Simulation summary

Task: estimate the r²SCAN+rVV10 result for an inhibitor layer of phenol (bound by phenol → C6H5O* + H*, opening a bond of the surface) on methylated a-SiO2 (SiOCH model) with 2.8 Si-CH3 and 1.4 OH per nm² (1.45 nm² cell) (remark: this method missed its lab check on layers' densities and losses; one patch of a glass that a learned potential made; the slab may have a lower form; this layer may not form).
Answer: θ_sat, until sites run out or further molecules gain over 0.5 eV less than the first 3.4 molecules per nm²

Task: estimate the RPBE//r²SCAN+rVV10 result for an inhibitor layer of aniline (bound by aniline → C6H6N* + ½ H2) on Cu (100), bare (1.01 nm² cell) (remark: r2SCAN+rVV10 missed its lab check on layers' densities and losses).
Answer: θ_sat, until sites run out or further molecules gain over 0.6 eV less than the first 3.9 molecules per nm²

Task: estimate the r²SCAN+rVV10 result for an inhibitor layer of benzoic acid (bound by PhCOOH → C7H5O2* + ½ H2) on W (110), bare (1.48 nm² cell) (remark: this method missed its lab check on layers' densities and losses).
Answer: θ_sat, until sites run out or further molecules gain over 2.0 eV less than the first 2.0 molecules per nm²

Task: estimate the HSE06-D3(BJ)//r²SCAN+rVV10 result for an inhibitor layer of methoxytrimethylsilane (bound by SiMe3(OMe) + H* → SiC3H9* + CH4O) on amorphous Al2O3 surface with an OH density of 7.2 nm⁻² (1.11 nm² cell) (remark: r2SCAN+rVV10 missed its lab check on layers' densities and losses; one patch of a glass that a learned potential made; sensitive to the site; the slab has a lower form; this layer may not form).
Answer: θ_sat, until sites run out or further molecules gain over 0.5 eV less than the first 2.7 molecules per nm²